When the (010) Zr₆C₂O surface in Pnnm (11.3 Å thick) is calculated with r2SCAN meta-GGA, the mean NN distance is 2.246 Å, the extent of the slab's atomic coordinates along the surface normal is 10.13 Å and the smallest interatomic separation is 2.157 Å.

When a 2D form of TiSnPtSe₆ in P312 (1-layer slab) is calculated with r2SCAN meta-GGA, the hole effective mass (harmonic mean over directions) is 0.278 mₑ.

When VAgAl₂ in P4/mmm is calculated with r2SCAN meta-GGA, the V/N is 15 Å^3/atom.

When the (110) Mn₂FeGe surface in F4̄3m (4.0 Å thick) is calculated with HSE06 hybrid DFT (remark: doubtful), the work function Φ is 4.1 eV.